With PET-OMat-S (machine-learned potential), we obtain for SiC in C2/m a shear modulus (Hill average) of 147.2 GPa, a Young's modulus (Hill average) of 348.8 GPa, a Poisson's ratio (Hill average) of 0.185, a longitudinal speed of sound in a polycrystal of 11.19 km/s, a transverse speed of sound in a polycrystal of 6.954 km/s and an elastic Debye temperature of 1028 K. Experimentally, SiC (3C, F-43m) has a Debye temperature of 1200 K (quoted as acoustic-phonon Debye temperature, approximate). Experimentally, SiC (phase not stated) has a Poisson's ratio of 0.19 (bulk value) and a transverse speed of sound of 7.27 km/s (approximate). Experimentally, SiC (α, P63mc) has a shear modulus of 200 GPa, a Young's modulus of 430 GPa (ceramic, extrapolated to zero porosity) and a longitudinal speed of sound of 12200 m/s (ceramic).